Simulation summary

Compound & Symmetry & System & Theory & Remark & Result \\
\hline
ε-Cu$_{3}$Sn & Pmmn & upper face (111), I parallel to the (111) plane and ⊥ [10$\bar{1}$], single grain, diffuse surfaces (p = 0), lattice parameters with a less than b & r2SCAN + a Boltzmann size-effect model & not checked against measurements; its bulk resistivity comes from a calculation that missed its lab check & square-wire resistivity at 295 K (5 nm wide) 26.1 μΩ cm; square-wire resistivity at 295 K (10 nm wide) 16.0 μΩ cm; square-wire resistivity at 295 K (20 nm wide) 10.9 μΩ cm \\
gas-phase dissociation SiMe2(NEt2) → SiMe(NEt2) + CH3 & - & - & PBE0-D3(BJ)//ωB97X-D3(BJ) & not checked against measurements & bond dissociation energy at 0 K 2.17 eV \\
amorphous Al2O3 with 7.2 OH per nm² & - & reaction PH2(tBu) → C4H10P* + H* (by P-H scission, with the H going to the surface's O; PH2(tBu) = (tert-butyl)phosphine), 1.11 nm² cell & r2SCAN+rVV10 & not checked against measurements; one patch of a glass that a learned potential made; the slab has a lower form & reaction energy (from the separated reactants to the adsorbed products) 0.22 eV \\
bare Mo(110) slab & - & surface Mo atom (bonded to 10 Mo, and to Cl of the adsorbate; level with the adsorbate-free surface's top heavy atom; one of 8 alike) beside the adsorbed product of the step WCl4* → WCl3* + Cl* (earlier: WCl5 dissociates at its bond to Cl), coverage = 0.89/nm2 & PBEsol ΔSCF on r2SCAN+rVV10 geometries & its lab check passed, but had no case like this; the product may have lower forms & core-level Mo 3d5/2 binding energy (from the Fermi level, calibrated to one measured line) 227.71 eV; core-level Mo 3d5/2 binding-energy shift (relative to the substrate's own line) -0.18 eV \\